When CaO<sub>6</sub>SiTe [P312] (temperature: 300) is calculated with Boltzmann equation in the hybrid HSE06, the mean lattice thermal conductivity in HSE06 at 300 K is 13.7 W/(m K), the lattice thermal conductivity in its worst direction at 300 K by the Boltzmann equation in HSE06 is 5.85 W/(m K), the ratio of the best direction's lattice thermal conductivity to the worst's at 300 K by the Boltzmann equation in HSE06 is 3.01, the mean width of the phonons, as a share of their frequency, at 300 K by the Boltzmann equation in HSE06 is 0.85 % and the share of the lattice thermal conductivity that is tunnelling between modes at 300 K by the Boltzmann equation in HSE06 is 1.12 %.
When YVO<sub>4</sub> (yttrium vanadate) [I4<sub>1</sub>/amd] is calculated with r²SCAN, the formation energy is -3.30 eV per atom.
We ran r²SCAN on the (100) Cu2InBSe4 surface [I-4] and found that its surface energy is 0.62 J/m².
We ran r2SCAN+U on the (1 0 1) face of PbNi<sub>2</sub>V<sub>2</sub>O<sub>8</sub> (lead nickel vanadate) [I4<sub>1</sub>cd] (remark: may be polar) and found that its surface energy is 0.90 J/m².